{"formula": "SnSi3C4", "sg": "Pmm2, No. 25", "xc": "GFN1-xTB (tight binding)", "lowest optical phonon frequency at Γ (imaginary shown as negative) [1/cm]": 143.9}
{"formula": "zinc-blende cuprous chloride", "xc": "PBE+D3(BJ)", "formation energy [eV atom⁻¹]": -0.40, "experiment": "formation enthalpy = -134.7 kJ/mol (zincblende, 298 K)"}
{"formula": "Hf3Zn intermetallic", "sg": "Pmm2, No. 25", "xc": "vdW-DF-cx", "average DOS within approximately ±0.2 eV of the Fermi level [states/eV per atom]": 0.869}
{"formula": "strontium tin sulfide (Sr2SnS4)", "sg": "Ama2, No. 40", "case": "-1% uniaxial deformation along [100]", "xc": "r2SCAN", "electron effective mass m* [m_0]": 0.48}